Calculated properties

Task: estimate the vdW-DF-cx result for O-site N (site 1 of 2) in Ba2SrO3 in Fddd (1 in 12).
Answer: theoretical HOMO-LUMO gap 0.285 eV